Calculated properties

Task: estimate the r2SCAN+U+rVV10 result for TlMgVBr6 (C2).
Answer: principal EFG component V_zz at the V site 6.29 ×10²¹ V/m², η of the EFG at V 0.90, V quadrupolar coupling magnitude 7.91 MHz and highest-frequency V NQR line 1.55 MHz

Q: What does DFT-r2SCAN give for Rh5W3 (Amm2)?
A: The K_0 is 311 GPa.

Task: estimate the r2SCAN+rVV10 result for FrSbTl (C2/m).
Answer: conduction-band effective mass 0.35 m_e

Q: What does DFT-HSE06 give for C5H9N2O8Tm (C222_1) (remark: 4f levels left out)?
A: The theoretical E_gap is 6.33 eV.